Computed values

Formula & Space group & Case & Method & Remark & log10 of the equilibrium defect concentration per lattice site at 400 °C in the stoichiometric crystal & lg cd at thermal equilibrium, 400 °C, +0.2 at.% Pd off stoichiometry, cd per lattice site & lg cd at thermal equilibrium, 400 °C, +0.2 at.% Si off stoichiometry, cd per lattice site \\
\hline
PdSi (palladium monosilicide) & Pnma & Si self-interstitial (Siᵢ), in an interstitial hole (non-split), lowest formation energy among the sites found & RPBE + dilute-defect thermodynamics with r2SCAN vibrations & not checked against measurements & -18.1 & -21.7 & -15.4 \\